Calculated properties

r2SCAN with half a core hole gives an O atom (neighbours Ga at 1.91 Å (which has 5 O), Zn at 2.01 Å (4 O), Zn at 2.03 Å (4 O), Zn at 2.19 Å (5 O)) in low-density amorphous InGaZnO4 (5.53 g/cm³) (defect-free, quenched sample 5, 1 eV broadening, energy scale calibrated to ZnO's measured peak) (remark: such values missed their lab check; a learned potential made the glass) a 5th peak energy in O K-XANES (of 5 peaks) of 547.1 eV.